Calculated properties

In2O3(001) (bixbyite, Ia-3) with an amorphous Al2O3 overlayer, added Mg atom (bonded to 5 O at 2.10 to 2.22 Å and 1 H at 2.14 Å; 3.7 Å into the bixbyite In2O3 from the interface) at Mg on In's site with added H (charge 0; 3.8 Å into the bixbyite In2O3 from the interface) in a stack; PBEsol ΔSCF on HSE06 geometries (remark: atoms' shifts narrowly missed their lab check; one small model of the interface); core-level Mg 2p binding energy (from the valence band maximum of bixbyite In2O3, calibrated to one measured line): 47.69 eV